| Compound | System | Theory | Remark | ETS − EIS, with the adsorbed state as initial state (IS) [eV] | Apparent barrier (transition state vs. separated reactants) [eV] |
|---|---|---|---|---|---|
| methylated amorphous SiO2 (a model of SiOCH), with 2.8 Si-CH3 and 1.4 OH per nm², carrying the product of O-H* + Ru(dmbd)(CO)3 → O-Ru(CO)3(dmbd·H)* | reaction Ru(CO)3(dmbd·H)* + H2 → Ru(CO)2(dmbd·H)(H2)* + CO, supercell area of 1.45 nm² | rev-vdW-DF2//r2SCAN+rVV10 | not checked against measurements; one patch of a glass that a learned potential made; the ligand could probably leave far faster unaided; the saddle may be that of another motion; the slab may have a lower form | 1.37 | 1.29 |